1. Zn in hcp Ru at the symmetric tilt grain boundary with boundary plane (11$\bar{2}$4) and rotation axis [1$\bar{1}$00], Ru substitutional site, 1.8 Å off the boundary plane, 1 solute/0.65 nm²: r²SCAN (remark: this method missed its lab check) segregation energy from a substitutional site in bulk Ru (negative if bound) -0.29 eV